Co3NiSi8 [Cmmm], neutral Si vacancy (next to 3 Co and 1 Ni), 24-atom cell, from the pure elements by SevenNet-l3i5 (machine-learned potential) → energy of formation 1.75 eV